Calculated properties

When MoO2Cl2 adsorbed on a full inhibitor layer of (dimethylamino)dimethyl(3,3,3-trifluoropropyl)silane (bound by SiMe2(C2H4CF3)(NMe2) + H* → SiC5H10F3* + C2H7N; 2.1 per nm²), less one molecule per cell, on amorphous SiO2 with 4.1 OH/nm² (1.45 nm² supercell) is calculated with transition-state theory on rev-vdW-DF2//r²SCAN+rVV10 (remark: not checked against measurements; one patch of a glass that a learned potential made; the slab has a lower form; with estimated vibrations), the common logarithm of k_des in s⁻¹ for the molecularly adsorbed species leaving intact at 250 °C is 12.8.
We ran transition-state theory on optB88-vdW//r²SCAN+rVV10 on (cyclopentadienyl)tris(dimethylamido)hafnium adsorbed on a full inhibitor layer of octylphosphonic acid (bound by OctPO3H2 + NH2* → PC8H18O3* + NH3; 4.3 per nm²), less one molecule per cell, on amorphous Si3N4 with 4.3×10¹⁴ cm⁻² NH2 and 4.3×10¹⁴ cm⁻² NH (1.16 nm² supercell) (remark: not checked against measurements; one patch of a glass that a learned potential made; the reference layer relaxed to a lower form; the slab has a lower form; with estimated vibrations) and found that its common logarithm of k_des in s⁻¹ for the molecularly adsorbed species leaving intact at 150 °C is 8.9, its common logarithm of k_des in s⁻¹ for the molecularly adsorbed species leaving intact at 250 °C is 10.9 and its common logarithm of k_des in s⁻¹ for the molecularly adsorbed species leaving intact at 350 °C is 12.2.
When bis(diethylamino)silane adsorbed on a full inhibitor layer of butanethiol (bound by BuSH → C4H9S* + ½ H2; 5.7 per nm²), less one molecule per cell, on clean Ru(0001) (1.57 nm² supercell) is calculated with transition-state theory on optB88-vdW//r²SCAN+rVV10 (remark: not checked against measurements; with estimated vibrations), the common logarithm of k_des in s⁻¹ for the molecularly adsorbed species leaving intact at 150 °C is 9.4, the common logarithm of k_des in s⁻¹ for the molecularly adsorbed species leaving intact at 250 °C is 11.3 and the common logarithm of k_des in s⁻¹ for the molecularly adsorbed species leaving intact at 350 °C is 12.5.
When tricarbonyl(trimethylenemethane)ruthenium adsorbed on chlorinated monoclinic HfO2(-111) slab with a terminal Cl density of 2.3 nm⁻² and a bridging Cl density of 6.9 nm⁻² (1.31 nm² supercell) is calculated with transition-state theory on HSE06-D3(BJ)//r²SCAN+rVV10 (remark: not checked against measurements; includes the strain of a crowded layer), the common logarithm of k_des in s⁻¹ for the molecularly adsorbed species leaving intact at 150 °C is 10.8, the common logarithm of k_des in s⁻¹ for the molecularly adsorbed species leaving intact at 250 °C is 12.0 and the common logarithm of k_des in s⁻¹ for the molecularly adsorbed species leaving intact at 350 °C is 12.8.
We ran transition-state theory on rev-vdW-DF2//r²SCAN+rVV10 on H2 adsorbed on a full inhibitor layer of benzenethiol (bound by PhSH → C6H5S* + ½ H2; 2.0 per nm²) on bare W(110) (1.48 nm² cell) (remark: r2SCAN+rVV10 missed its lab check on layers' densities and losses) and found that its common logarithm of k_des in s⁻¹ for the molecularly adsorbed species leaving intact at 150 °C is 12.7, its common logarithm of k_des in s⁻¹ for the molecularly adsorbed species leaving intact at 250 °C is 12.6, its common logarithm of k_des in s⁻¹ for the molecularly adsorbed species leaving intact at 350 °C is 12.6 and its common logarithm of k_des in s⁻¹ for the molecularly adsorbed species leaving intact at 450 °C is 12.5.
We ran transition-state theory on rev-vdW-DF2//r²SCAN+rVV10 on tricarbonyl(trimethylenemethane)ruthenium adsorbed on a full inhibitor layer of 1,3-diisopropylimidazol-2-ylidene (bound by IiPr → IiPr*; 1.3 per nm²), less one molecule per cell, on clean Cu(111) (1.48 nm² supercell) (remark: not checked against measurements; with estimated vibrations) and found that its common logarithm of k_des in s⁻¹ for the molecularly adsorbed species leaving intact at 150 °C is 12.1.
We ran transition-state theory on rev-vdW-DF2//r²SCAN+rVV10 on bis(ethylcyclopentadienyl)ruthenium adsorbed on a full inhibitor layer of aniline (bound by aniline → C6H6N* + ½ H2; 3.9 per nm²) on Mo(110) with a (2×1) array of threefold-coordinated O adatoms at a coverage of 0.5 ML (1.82 nm² supercell) (remark: not checked against measurements; with estimated vibrations) and found that its common logarithm of k_des in s⁻¹ for the molecularly adsorbed species leaving intact at 150 °C is 12.4.
When dicarbonyl(methylcyclopentadienyl)(nitrosyl)molybdenum adsorbed on a full inhibitor layer of butanethiol (bound by BuSH → C4H9S* + ½ H2; 5.6 per nm²) on clean (100)-oriented TiN surface (1.78 nm² supercell) is calculated with transition-state theory on optB88-vdW//r²SCAN+rVV10 (remark: not checked against measurements; the reference layer relaxed to a lower form; with estimated vibrations), the common logarithm of k_des in s⁻¹ for the molecularly adsorbed species leaving intact at 150 °C is 12.2.
When H2 adsorbed on a full inhibitor layer of butyltrihydroxysilane (bound by Si(nBu)(OH)3 + OH* → SiC4H11O3* + H2O; 3.6 per nm²) on amorphous Al2O3 with 7.2 OH/nm² (1.11 nm² supercell) is calculated with transition-state theory on optB88-vdW//r²SCAN+rVV10 (remark: r2SCAN+rVV10 missed its lab check on layers' densities and losses; one patch of a glass that a learned potential made; the slab has a lower form), the common logarithm of k_des in s⁻¹ for the molecularly adsorbed species leaving intact at 150 °C is 12.7, the common logarithm of k_des in s⁻¹ for the molecularly adsorbed species leaving intact at 250 °C is 12.6, the common logarithm of k_des in s⁻¹ for the molecularly adsorbed species leaving intact at 350 °C is 12.5 and the common logarithm of k_des in s⁻¹ for the molecularly adsorbed species leaving intact at 450 °C is 12.4.
When H2 adsorbed on amorphous Ta2O5 with 4.7 OH per nm², carrying the product of O-H* + Mo(C6H6)2 → O-Mo(C6H6)(C6H6·H)* (1.27 nm² cell) is calculated with transition-state theory on rev-vdW-DF2//r²SCAN+rVV10 (remark: not checked against measurements; one patch of a glass that a learned potential made; the slab has a lower form), the common logarithm of k_des in s⁻¹ for the molecularly adsorbed species leaving intact at 150 °C is 12.7, the common logarithm of k_des in s⁻¹ for the molecularly adsorbed species leaving intact at 250 °C is 12.7, the common logarithm of k_des in s⁻¹ for the molecularly adsorbed species leaving intact at 350 °C is 12.7 and the common logarithm of k_des in s⁻¹ for the molecularly adsorbed species leaving intact at 450 °C is 12.6.